Computed values

- NbWS2Se2 (Cm, monoclinic): rev-vdW-DF2 DOS near E_F (about ±0.2 eV) 0.499 states/eV per atom
- niobium selenide NbSe2 (P63/mmc, hexagonal), sheet, 1-layer slab: vdW-DF-cx DOS near E_F (about ±0.2 eV) 0.889 states/eV per atom
- CoCuAl (F-43m), (110) surface, 7.7 Å film: optB86b-vdW DOS near E_F (about ±0.2 eV) 1.103 states/eV per atom
- AuTlSe2 (I-4m2): PBEsol DOS near E_F (about ±0.2 eV) 0.701 states/eV per atom, mean Fermi speed 4.351 10⁵ m/s
- VSnS3Se (P21/m), sheet, 2 layers: r2SCAN+rVV10 DOS near E_F (about ±0.2 eV) 0.429 states/eV per atom, spin polarisation of the electronic states near the Fermi level 62.22 %, largest single-site spin moment (m_max) 1.227 μB
- Cu, (110) film, about 8 Å thick, with Au for the outermost Cu: MS2 DOS near E_F (about ±0.2 eV) 0.326 states/eV per atom
- titanium iridium oxide TiIrO4 (Cmmm, orthorhombic), (010) surface plane, 9.7-Å-thick slab: PBEsol DOS near E_F (about ±0.2 eV) 0.520 states/eV per atom
- (010) Zr2SiGe surface (Pmn21, orthorhombic), 21.0-Å-thick slab: optB88-vdW DOS near E_F (about ±0.2 eV) 0.420 states/eV per atom